Simulation summary

compound	space group	case	observed	method	remark	result
the reactant complex of the gas-phase oxidative addition Co(CO)3 + Si2H6 → Co(SiH3)2(CO)3	-	doublet	-	r2SCAN-D4//ωB97X-D3(BJ)	not checked against measurements	H − H(separated reactants) at 298 K -77.1 kJ/mol
clean β-Si₃N₄(0001) slab	-	Ga atom (bonded to 3 N of the surface) of reacted GaMe3 (split into Ga (on N) and 3 × CH3 (on Si)), coverage 0.67 per nm²	-	HSE06 ΔSCF on r2SCAN+rVV10 geometries	not checked against measurements; the surface is metastable, as it has a lower form; other products may be lower	ΔE_B(Ga 2p3/2) with Ga bonded to 3 C in gas-phase GaMe3 as zero 0.85 eV
the gas-phase dissociation W(CO)4(OH2) → W(CO)4 + H2O	-	-	-	r2SCAN-D4//ωB97X-D3(BJ)	not checked against measurements	bond dissociation energy D_0 1.17 eV
SiCl4 adsorbed on bare Re(0001)	-	coverage 0.95 per nm², intact	-	rev-vdW-DF2	at best metastable, as a reacted form is lower in r2SCAN+rVV10	shortest Cl-Re bond length between adsorbate and surface 2.84 Å
one Pd atom on free-standing pristine monolayer 1T-HfS2	-	-	-	r2SCAN+rVV10	this method missed its lab check	binding energy at the global-minimum site with respect to the free atom, positive if bound 3.67 eV; adsorption energy at the most stable site relative to bulk Pd, negative if more stable than the bulk 0.77 eV
amorphous In-Ga-Zn oxide (In:Ga:Zn = 1:1:2)	-	Ga atom (with a share of the trapped electrons; neighbours O at 1.87, 1.87, 2.16 and 2.34 Å; nearest metal Ga at 2.68 Å; 1.59 Å from the defect) at an O vacancy (charge 0; the missing O was bonded to 2 Ga and 1 Zn; nearest metals Ga at 1.6 Å, Ga at 1.6 Å, Zn at 2.4 Å, Zn at 3.2 Å and Zn at 3.6 Å)	-	DFT-r2SCAN	not checked against measurements; a learned potential made the glass; with the core hole its sign may differ	initial-state Ga 1s binding energy relative to the average for gallium in the defect-free film 0.28 eV; defect-induced initial-state shift in the Ga 1s binding energy of the same atom 0.40 eV
ZnO(101̄0) (wurtzite, P6_3mc, bare surface)	-	ligand transfer O* + Hhfac → O-H* + hfac*, which hands hfac to a top Zn atom (originally bonded to 3 O), 1.34 nm² cell	-	RPBE//r2SCAN+rVV10	not checked against measurements; a higher saddle may lie on the way; a lower path may exist; the saddle covers only a later part of the step; the saddle covers only part of the step; the saddle may be that of another motion	reverse barrier 0.07 eV
MoSi₂ (001)	#139	outer planes as cut: Mo/Si/Si/Mo at depths of 0.0/1.3/2.6/3.9 Å, axes: 3.2 × 3.2 × 7.9 Å	MoSi2 (I4/mmm): work function = 4.73 eV	optB88-vdW//rev-vdW-DF2	not checked against measurements	electron work function 4.19 eV
the aqueous equilibrium [Zn(C4H5O6)(H2O)4]⁺ + H2O ⇌ [Zn(C4H4O6)(H2O)5] + H⁺	-	ligand, in any protonation state: L-tartrate	-	r2SCAN-D4/SMD//B3LYP-D4 with no outer waters and a literature proton hydration energy	the same calculation in ωB97M-V/SMD missed its lab check; the method's mean absolute error on like measurements is 4.0 log units	acid dissociation exponent at 25 °C 0.5
gas-phase reaction Ni(EtCp)2 → NiH(EtCp) + cyclo[C(CHCH3)CHCHCHCH]	-	-	-	transition-state theory on r2SCAN-D4//ωB97M-V with Lindemann falloff	the same calculation in ωB97M-V missed its lab check on main-group rates; the saddle lies below the separated products; a bond opens before this saddle, over an unknown barrier	upper-limit log10 k (k in s⁻¹) at 300 °C with 100 Pa of N₂ as bath gas -4.6
model SiOCH: methylated a-SiO₂, 2.8 Si-CH₃ nm⁻², 1.4 OH nm⁻²	-	reaction Ru(dmbd)(CO)3 → Ru(dmbd)(CO)2* + CO (Ru(dmbd)(CO)3 = tricarbonyl(2,3-dimethylbutadiene)ruthenium), 1.45 nm² cell	-	r2SCAN+rVV10	not checked against measurements; one patch of a glass that a learned potential made; the slab may have a lower form	E(adsorbed products) − E(separated reactants) 0.67 eV; reaction energy from the separated reactants to the separated products 1.06 eV; product desorption energy 0.39 eV
the gas-phase dissociative ionization e⁻ + AlClBr → AlCl + Br⁺ + 2 e⁻	-	-	-	r2SCAN-D4//ωB97X-D3(BJ)	not checked against measurements	minimum energy thermochemically required for the reaction at 0 K 14.51 eV
model native oxide of W: a-WO₃, 4.1 OH nm⁻²	-	reaction C2H5O* → C2H4 + O* + H* at a full inhibitor layer of ethanol (bound by EtOH + OH* → C2H5O* + H2O; 3.4 per nm²), 1.46 nm² cell	-	r2SCAN+rVV10	may be too low, as electrons probably enter the slab's coarsely sampled conduction band; one patch of a glass that a learned potential made	net Bader charge of the reacting H atom at the TS 0.41 e
a 5-layer stack of WS2 in AbA BcB AbA BaB AcA stacking	-	sites lettered from the bottom, anions in capitals	-	r2SCAN+rVV10	not checked against measurements	interlayer adhesion energy per interface 22.42 meV/Å²; potential step (top vacuum minus bottom vacuum) -53.2 mV; 2D sheet polarization normal to the plane (positive toward the top) -0.471 pC/m
the aqueous cleavage of the Hf-O bond of Hf(OH)3-OTi(OH)3 (a cluster model of doped or mixed HfO2) by OH⁻	-	3 further explicit waters, etchant at 1 mol/L, hydrolysis	-	PBE0-D3(BJ)/SMD//B3LYP-D4	this method missed its lab check; the change with temperature is unreliable; the metal has fewer neighbors than in many solids, so may react far more easily than its film; the metal may hold too few waters; ωB97M-V's barriers on metals are below measured ones; forms with a further bridge, which can be much lower, were left out	log10 of the pseudo-first-order Eyring rate constant per bond in s⁻¹ at 80 °C and 1 mol/L etchant 3.1
gaseous PdI2	-	-	-	r2SCAN-D4//PBE0-D3(BJ)	-	S–T gap (positive when the singlet is lower) 3.8 kJ/mol
reaction MoO2Br2(g) + 4 BH3(g) → Mo(s) + 2 BH2Br(g) + 2 BH2OH(g) + H2(g)	-	-	-	RPBE//rev-vdW-DF2	this method missed its lab check, putting depositions too far uphill	electronic energy change of the reaction, ΔE -3.33 eV; reaction Gibbs energy at 200 °C with all gaseous species at partial pressures of 1 bar -3.09 eV; reaction Gibbs energy at 300 °C with all gaseous species at partial pressures of 1 bar -3.08 eV; reaction Gibbs energy at 400 °C with all gaseous species at partial pressures of 1 bar -3.07 eV
reaction [Fe(C₆H₅N₃)(H₂O)₅]²⁺ ⇌ [Fe(C₆H₄N₃)(H₂O)₅]⁺ + H⁺ in aqueous solution	-	ligand, in any protonation state: benzotriazole	-	r2SCAN-D4/SMD//B3LYP-D4 with 12 explicit outer waters	the same calculation in ωB97M-V/SMD missed its lab check; the method's mean absolute error on like measurements is 2.6 log units	acid dissociation exponent at 25 °C 2.1
bare Ru(0001) surface	-	reaction [C2H5O]* + Ru(EtCp)2 → EtCp* + [C2H5O]Ru(EtCp) (Ru(EtCp)2 = bis(ethylcyclopentadienyl)ruthenium) at a full inhibitor layer of ethanol (bound by EtOH → C2H5O* + ½ H2; 5.7 per nm²), 1.57 nm² cell	-	r2SCAN+rVV10	not checked against measurements; the separated products may be too high	reaction energy from the separated reactants to the separated products 2.63 eV
PdSi	#62	N in an interstitial position (Nᵢ)	-	DFT-PBEsol	not checked against measurements	relative formation energy of N (most stable site = 0) under extreme Pd-rich conditions, at which a native defect forms at no energy cost 0.02 eV; relative formation energy of N (most stable site = 0) under extreme Si-rich conditions, at which a native defect forms at no energy cost 1.62 eV; formation energy relative to the most stable N site, at the midpoint of the chemical potential range 0.82 eV
3C-SiC	-	Te substituting for C (Te_{C}), charge +2, no free-carrier scattering, 1e20 defects/cm³	-	HSE06 (partly with r2SCAN force constants) + T-matrix and Boltzmann transport	the same calculation in r2SCAN missed its lab check on dopants that give free carriers; the defect's scattering is probably a little low	average inverse relaxation time for phonon-defect scattering at 2 THz (force-constant change ΔK only) 0.082 ns⁻¹; average inverse relaxation time for phonon-defect scattering at 3 THz (force-constant change ΔK only) 0.48 ns⁻¹; average inverse relaxation time for phonon-defect scattering at 4 THz (force-constant change ΔK only) 1.9 ns⁻¹; average inverse relaxation time for phonon-defect scattering at 6 THz (force-constant change ΔK only) 18 ns⁻¹; average inverse relaxation time for phonon-defect scattering at 8 THz (force-constant change ΔK only) 180 ns⁻¹; average inverse relaxation time for phonon-defect scattering at 12 THz (force-constant change ΔK only) 92 ns⁻¹
OH-terminated amorphous HfO₂ (6.7 OH nm⁻²)	-	reaction [C5H7O2]* + HfCp(NMe2)3 → NMe2* + [C5H7O2]Hf(C5H5)(NMe2)2* (HfCp(NMe2)3 = (cyclopentadienyl)tris(dimethylamido)hafnium) at a full inhibitor layer of acetylacetone (enol) (bound by Hacac + OH* → C5H7O2* + H2O; 3.3 per nm²), less one molecule per cell,, 1.19 nm² cell	-	optB88-vdW//r2SCAN+rVV10	not checked against measurements; a higher saddle may lie on the way; from a constrained structure, not a true saddle; one patch of a glass that a learned potential made	TS energy relative to separated reactants 1.72 eV; activation barrier relative to the adsorbed state 2.70 eV
adsorbed PH₃ on Al/Ir-terminated IrAl(110)	-	-	-	optB88-vdW//rev-vdW-DF2	the same calculation in rev-vdW-DF2 missed its lab check on binding energies	harmonic free energy of adsorption at 10 Pa and 200 °C -0.52 eV; harmonic free energy of adsorption at 10 Pa and 300 °C -0.29 eV; harmonic free energy of adsorption at 10 Pa and 400 °C -0.07 eV
rhombohedral MoS₂	-	Al substituting for Mo (Al_{Mo})	-	r2SCAN+rVV10	this charge state isn't settled	Bader charge of the Al atom in charge state 0 2.38 e; Bader charge of the Al atom in charge state -1 2.38 e